tetragonal Sc5Ru4Rh in P4/mmm, no. 123 | r2SCAN meta-GGA (remark: metallic, and in good metals electrons carry most of the heat) | ratio of bulk modulus to shear modulus: 2.52 | longitudinal sound velocity: 5.58 km/s | transverse acoustic velocity: 2.84 km/s | average speed of sound: 3.18 km/s | Debye temperature (ΘD): 374 K | minimal lattice thermal conductivity (k_min): 0.97 W/m·K
tetragonal C8H8Cl2CoN4 in I4122, no. 98 | r2SCAN+rVV10 | ratio of bulk modulus to shear modulus: 1.82 | longitudinal sound velocity: 4.51 km/s | transverse acoustic velocity: 2.54 km/s | average speed of sound: 2.82 km/s | Debye temperature (ΘD): 374 K | minimal lattice thermal conductivity (k_min): 1.1 W/m·K
cubic TaCoRhGa in F-43m, no. 216 | r2SCAN meta-GGA (remark: metallic, and in good metals electrons carry most of the heat) | ratio of bulk modulus to shear modulus: 2.73 | longitudinal sound velocity: 5.20 km/s | transverse acoustic velocity: 2.58 km/s | average speed of sound: 2.89 km/s | Debye temperature (ΘD): 357 K | minimal lattice thermal conductivity (k_min): 0.99 W/m·K
hexagonal CaMg2In3 in P63/mmc, no. 194 | r2SCAN meta-GGA (remark: metallic, and in good metals electrons carry most of the heat) | ratio of bulk modulus to shear modulus: 3.71 | longitudinal sound velocity: 3.38 km/s | transverse acoustic velocity: 1.51 km/s | average speed of sound: 1.70 km/s | Debye temperature (ΘD): 173 K | minimal lattice thermal conductivity (k_min): 0.41 W/m·K
monoclinic AgZn6Al5 in C2/m, no. 12 | r2SCAN meta-GGA (remark: metallic, and in good metals electrons carry most of the heat) | ratio of bulk modulus to shear modulus: 2.82 | longitudinal sound velocity: 4.83 km/s | transverse acoustic velocity: 2.37 km/s | average speed of sound: 2.66 km/s | Debye temperature (ΘD): 319 K | minimal lattice thermal conductivity (k_min): 0.86 W/m·K
triclinic C22H24La2O16 in P-1, no. 2 | r2SCAN+rVV10 | ratio of bulk modulus to shear modulus: 2.99 | longitudinal sound velocity: 3.67 km/s | transverse acoustic velocity: 1.77 km/s | average speed of sound: 1.98 km/s | Debye temperature (ΘD): 272 K | minimal lattice thermal conductivity (k_min): 0.85 W/m·K
monoclinic ScZr6Rh2 in C2/m, no. 12 | r2SCAN meta-GGA (remark: metallic, and in good metals electrons carry most of the heat) | ratio of bulk modulus to shear modulus: 2.19 | longitudinal sound velocity: 4.74 km/s | transverse acoustic velocity: 2.53 km/s | average speed of sound: 2.83 km/s | Debye temperature (ΘD): 307 K | minimal lattice thermal conductivity (k_min): 0.73 W/m·K
triclinic NiSi4P4 in P1, no. 1 | r2SCAN meta-GGA | ratio of bulk modulus to shear modulus: 1.44 | longitudinal sound velocity: 7.66 km/s | transverse acoustic velocity: 4.60 km/s | average speed of sound: 5.09 km/s | Debye temperature (ΘD): 590 K | minimal lattice thermal conductivity (k_min): 1.4 W/m·K